DFT results

Q: What does r2SCAN-L give for Nb3Cr (P4/mmm)?
A: The density of states within about 0.2 eV of the Fermi energy is 1.226 states/eV per atom, the Fermi-surface average of v$_{F}$ is 4.366 10⁵ m/s and the energy per atom referenced to the C2/m structure is -13.12 meV atom⁻¹.

Q: What does DFT-PBEsol give for Ag$_{2}$Au$_{5}$Mg (I4/mmm) (biaxial ε$_{∥}$ = -0.75%, (100) plane)?
A: The density of states within about 0.2 eV of the Fermi energy is 0.287 states/eV per atom, the elastic strain energy is 0.546 meV atom⁻¹ and the mean in-plane stress (negative in compression) is -0.764 GPa.

Task: estimate the DFT (r2SCAN) result for SnAu$_{2}$Al$_{2}$ (P3m1).
Answer: density of states within about 0.2 eV of the Fermi energy 0.359 states/eV per atom

Q: What does DFT-PBEsol give for Pt$_{8}$Ru (I4/mmm)?
A: The density of states within about 0.2 eV of the Fermi energy is 1.796 states/eV per atom.

Experimentally, MnS2 (Pa-3) has an ordered moment of 5 μB (for Mn, 4.2 K).
Q: What does hybrid DFT (HSE06) give for MnS$_{2}$ (P4$_{2}$/mnm) (remark: doubtful: this method may have relaxed the cell to another structure than the given one)?
A: The density of states within about 0.2 eV of the Fermi energy is 0.273 states/eV per atom and the largest on-site spin moment is 3.658 Bohr magnetons.

Task: estimate the WC result for Nb$_{2}$TiSi$_{2}$C$_{5}$ (P3m1).
Answer: density of states within about 0.2 eV of the Fermi energy 0.409 states/eV per atom

Q: What does DFT-PBEsol give for Zr2SiC (P63/mmc) (-0.5% biaxial strain in the (0001) plane)?
A: The density of states within about 0.2 eV of the Fermi energy is 0.337 states/eV per atom, the elastic strain energy is 0.759 meV atom⁻¹ and the mean in-plane stress (negative in compression) is -1.460 GPa.

Q: What does hybrid DFT (HSE06) give for NiMnSb$_{2}$ (P-3m1) (remark: not the ground state)?
A: The density of states within about 0.2 eV of the Fermi energy is 0.239 states/eV per atom, the spin polarization ratio near the Fermi energy is 53.43 %, the Voigt–Reuss–Hill shear modulus is 35.83 GPa, the VRH Young's modulus is 93.00 GPa, the elastic tensor component C$_{11}$ is 131.0 GPa and the elastic tensor component C$_{12}$ is 67.95 GPa.

Task: estimate the DFT-PBEsol result for AlWZr$_{2}$ (P4/mmm) (in the unit cell of Ti$_{2}$WAl).
Answer: density of states within about 0.2 eV of the Fermi energy 0.562 states/eV per atom, Fermi-surface average of v$_{F}$ 4.596 10⁵ m/s, Voigt–Reuss–Hill shear modulus 85.91 GPa, VRH Young's modulus 231.0 GPa, elastic tensor component C$_{11}$ 340.4 GPa and elastic tensor component C$_{12}$ 226.1 GPa

Q: What does hybrid DFT (HSE06) give for Ta2GaC (R-3m)?
A: The density of states within about 0.2 eV of the Fermi energy is 0.390 states/eV per atom and the Fermi-surface average of v$_{F}$ is 6.019 10⁵ m/s.

Q: What does MS-B86bl give for Y3Ni2MnAl3 (P-62m) (-1.5% biaxial strain in the (0001) plane)?
A: The density of states within about 0.2 eV of the Fermi energy is 0.647 states/eV per atom, the spin polarization ratio near the Fermi energy is 15.35 % and the largest on-site spin moment is 3.062 Bohr magnetons.

Task: estimate the DFT (r2SCAN) result for Sn$_{2}$ZnY (P4/nmm) (under uniaxial strain of +3.6% in the [100] direction).
Answer: density of states within about 0.2 eV of the Fermi energy 0.379 states/eV per atom, elastic strain energy 8.561 meV atom⁻¹ and uniaxial stress (+ tensile, − compressive) 3.277 GPa

Q: What does mBEEF give for Al$_{6}$Cu$_{3}$Co (P3m1)?
A: The density of states within about 0.2 eV of the Fermi energy is 0.183 states/eV per atom.

Q: What does BEEF-vdW give for Ni$_{2}$Pb$_{3}$Se$_{5}$ (Cmmm)?
A: The density of states within about 0.2 eV of the Fermi energy is 0.663 states/eV per atom.

Task: estimate the MS-B86bl result for PtLi7 (Fm-3m) (+3% biaxial strain in the (001) plane, other dimensions held) (remark: doubtful: the k-mesh, or the interpolation on it, may be too coarse).
Answer: density of states within about 0.2 eV of the Fermi energy 0.366 states/eV per atom

Q: What does AM05 give for ZrMoN2 (P4/mmm)?
A: The density of states within about 0.2 eV of the Fermi energy is 0.635 states/eV per atom.

Task: estimate the v2-sregTM result for YbFeIn5 (P4/mmm) (remark: not the ground state; 4f moments left out).
Answer: density of states within about 0.2 eV of the Fermi energy 0.535 states/eV per atom, spin polarization ratio near the Fermi energy -30.27 % and largest on-site spin moment 2.115 Bohr magnetons

Task: estimate the r2SCAN+D3(BJ) result for Zr2TiSe3Te3 (P3m1).
Answer: density of states within about 0.2 eV of the Fermi energy 0.245 states/eV per atom

Task: estimate the MS0 result for Pd$_{4}$V$_{3}$Ta (Pmm2).
Answer: density of states within about 0.2 eV of the Fermi energy 0.728 states/eV per atom

Task: estimate the mBEEF result for Cr$_{3}$Ge (Pm-3n) (under uniaxial strain of -0.5% in the [111] direction).
Answer: density of states within about 0.2 eV of the Fermi energy 0.699 states/eV per atom, elastic strain energy 0.338 meV atom⁻¹ and uniaxial stress (+ tensile, − compressive) -1.697 GPa

Task: estimate the HSEsol result for In$_{3}$AuSr (I4mm).
Answer: density of states within about 0.2 eV of the Fermi energy 0.296 states/eV per atom

Q: What does DFT-PBEsol give for Y3Ni2Au3 (P-62m)?
A: The density of states within about 0.2 eV of the Fermi energy is 0.709 states/eV per atom.

Task: estimate the hybrid DFT (HSE06) result for hexagonal ZrO (under 5 GPa).
Answer: density of states within about 0.2 eV of the Fermi energy 0.016 states/eV per atom

Q: What does DFT (r2SCAN) give for In$_{3}$As$_{2}$Sb (P-3m1)?
A: The density of states within about 0.2 eV of the Fermi energy is 0.440 states/eV per atom.

Task: estimate the vdW-DF result for Pt$_{2}$SnS$_{2}$Se$_{4}$ (P3m1) ([1-100] axis strained by +2.4%, remaining dimensions unchanged).
Answer: density of states within about 0.2 eV of the Fermi energy 0.113 states/eV per atom

Q: What does DFT (LDA) give for Pt$_{2}$NbSe$_{6}$ (C2/m)?
A: The density of states within about 0.2 eV of the Fermi energy is 0.573 states/eV per atom.

Task: estimate the optPBE-vdW result for the Y-Mn-Al-Ga compound Y3MnAl3Ga2 (P-62m).
Answer: density of states within about 0.2 eV of the Fermi energy 0.531 states/eV per atom, spin polarization ratio near the Fermi energy -48.56 % and largest on-site spin moment 2.655 Bohr magnetons

Task: estimate the optB88-vdW result for Ni$_{4}$PtPdB$_{2}$ (Amm2).
Answer: density of states within about 0.2 eV of the Fermi energy 0.634 states/eV per atom

Q: What does r2SCAN+SOC give for Sn$_{2}$CuAu$_{2}$Ni$_{3}$ (Pm)?
A: The density of states within about 0.2 eV of the Fermi energy is 0.528 states/eV per atom.

Q: What does DFT (LDA) give for Al$_{5}$Ag$_{3}$ (Pmmm)?
A: The density of states within about 0.2 eV of the Fermi energy is 0.325 states/eV per atom.

Task: estimate the optB88-vdW result for BiInS$_{2}$ (C2/m).
Answer: density of states within about 0.2 eV of the Fermi energy 0.144 states/eV per atom

Task: estimate the DFT (r2SCAN) result for Ti2Sn (P63/mmc) (+2.4% biaxial strain in the (10-10) plane).
Answer: density of states within about 0.2 eV of the Fermi energy 0.554 states/eV per atom, elastic strain energy 14.70 meV atom⁻¹ and mean in-plane stress (negative in compression) 5.085 GPa